At the r2SCAN+rVV10 level, Ca2Pr3As4Br (space group R-3m) shows a mass density of 5.25 g/cm^3 and an energy above the lowest-energy combination of other phases of 14 meV/atom.
According to DFT-r2SCAN, Na4AgAu (space group P4/mcc) has a mass density of 4.28 g/cm^3, an energy above the lowest-energy combination of other phases of 12 meV/atom, an E_coh per atom of 1.91 eV/atom and a D(E_F) of 0.33 per eV per atom.
At the DFT-r2SCAN level, tetragonal ordered Mg0.5Hg0.25Cd0.25S (space group P-42m, #111) shows a net spin moment of 0.0 μB per atom.
At the r2SCAN, quasi-harmonic to first order level, monoclinic ScSbO4 (space group P2/c, #13) shows a mean linear thermal expansion coefficient at room temperature from r2SCAN of 4.5 ppm/°C, an average linear thermal expansion coefficient from 300 to 1000 K calculated with r2SCAN of 5.9 ppm/°C, a Grüneisen γ (300 K, r²SCAN) of 0.92 and a r2SCAN thermal pressure coefficient at room temperature of 2.39 MPa/K.
According to DFT-r2SCAN, calciotantite (CaTa4O11) has a net spin moment of 0.0 μB per atom.
According to DFT-r2SCAN, the rhombohedral ScWN3 (11-26) surface (space group R3c, #161) has a γ_surf of 1.7 J m-2.
According to r2SCANh, monoclinic ZnI2Cl (space group C2, #5) has a theoretical E_g^dir of 2.94 eV, a bandgap calculated with spin–orbit coupling (SOC) of 2.58 eV, a mass density of 3.87 g/cm^3 and an energy above the lowest-energy combination of other phases of 11 meV/atom.
According to DFT-r2SCAN, monoclinic SrHoNiH5 (space group P21/m, #11) has a B_0 of 62 GPa.
At the HSE06, on the structure from r2SCAN, of the electrons alone, at long wavelengths level, YTiRuO6 (space group P312) shows a refr. index of 2.321 and a birefringence δ of 0.391.
At the DFT-r2SCAN level, K4Bi2O (space group I4/mmm) shows a minimum plasma frequency over polarization directions of 0.64 eV, a ratio of the two largest principal plasma energies (smaller/larger) of 1, a flat-surface solar absorptance of 41 %, a visible light transmission (VLT) at 10 nm film thickness of 79 %, a Q_LSP (−ε′/ε″) at 633 nm of 1.65 and a R at 633 nm of 60 %.
At the G₀W₀@r2SCAN level, tetragonal GeP (space group I4mm, #107) shows a G0W0 electron lifetime at 2 eV of 19.7 fs, a G₀W₀ IMFP for 2 eV electrons of 16.7 nm, a G₀W₀ IMFP for 5 eV electrons of 3.6 nm, a hot-hole lifetime at 2 eV (G0W0) of 14.7 fs and an inelastic mean free path (IMFP) of 2 eV holes from G₀W₀ of 13.6 nm.
According to DFT-r2SCAN, Mn2Fe3Al3 (space group C2/m) has a heat of formation of -0.2 eV/atom.